When distrontium nitride in R-3m, rhombohedral (lattice parameters set to Ca2N values) is calculated with r2SCAN, the calculated band gap E_g is 0.00 eV.
When HfSi5N8 in I-4, tetragonal (+3% biaxial strain in (001), no Poisson relaxation) is calculated with GW (G0W0@HSE06), the calculated band gap E_g is 4.94 eV.
We ran PBEsol on Cr2RhCu in P4/mmm and found that its electronic density of states near the Fermi level (within about 0.4 eV) is 1.104 states/eV per atom and its maximum spin magnetic moment on a single atom is 1.403 Bohr magnetons.
When Mn3NP in Cmcm, orthorhombic (spin polarization neglected) is calculated with r2SCAN, the electronic density of states near the Fermi level (within about 0.4 eV) is 1.249 states/eV per atom and the energy difference ΔE with respect to the ferromagnetically initialised state is 635.9 meV per Mn atom.
We ran r2SCAN on the Mn-Pb compound MnPb4 in Fmmm, orthorhombic (+1% biaxial strain parallel to (001)) (remark: not the ground state) and found that its volume per atom is 30.2 Å³ per atom.
When the Fe-Co-Ni compound Fe3Co2Ni7 in C2, monoclinic (+2% biaxial strain in (001), no Poisson relaxation) is calculated with PBEsol, the electronic density of states near the Fermi level (within about 0.4 eV) is 0.862 states/eV per atom, the electron spin polarization in an energy window around E_F is -53.55 %, the maximum spin magnetic moment on a single atom is 2.810 Bohr magnetons, the total energy per atom referenced to zero strain is 13.38 meV/atom and the mean in-plane stress (negative in compression) is 9.530 GPa.
We ran MACE-MPA-0 (machine-learned potential) on the Ti-Co-Al compound TiCo2Al5 in I4/mmm, tetragonal (remark: without LO-TO splitting) and found that its maximum zone-center phonon frequency (no LO-TO splitting) is 362 cm-1.
When the Hf-Mn-Ir-Sn compound HfMnIrSn in F-43m, cubic is calculated with PBEsol, the Poisson's ratio from the Hill-averaged bulk and shear moduli is 0.291, the polycrystalline longitudinal elastic wave velocity v_l is 4.949 km/s, the aggregate shear-wave velocity V_S is 2.687 km/s and the Θ_D (elastic) is 356.1 K.
We ran r2SCAN on Mg2SbN3 in C2/c, monoclinic and found that its electron band mass is 0.23 m₀.
When MgCd7S4Se4 in P3m1 is calculated with PET-OMat-S (machine-learned potential), the modulus of rigidity (Hill average) is 16.45 GPa, the polycrystalline Young's modulus (Hill) is 44.34 GPa, the elastic constant C11 is 71.23 GPa, the elastic constant C12 is 40.23 GPa, the elastic constant C13 is 33.61 GPa and the elastic constant C33 is 79.65 GPa.
When Bi2RuTiO6 in R-3m (at 1.5 GPa) is calculated with rev-vdW-DF2, the calculated band gap E_g is 0.00 eV.
We ran AM05 on HfCo4Ge3 in I4/mmm and found that its electronic density of states near the Fermi level (within about 0.2 eV) is 0.607 states/eV per atom, its electron spin polarization in an energy window around E_F is -3.63 % and its maximum spin magnetic moment on a single atom is 0.424 Bohr magnetons.